Simulation summary

According to r²SCAN, WNb$_{5}$ (C2/m) has a mass density of 10.21 g/cc, a mean nearest-neighbour (NN) spacing of 2.814 Å, a cell length a of 9.849 Å, a unit-cell edge length b of 4.630 Å, a unit-cell parameter c of 5.644 Å and an angle β between the conventional lattice vectors a and c of 125.0 deg.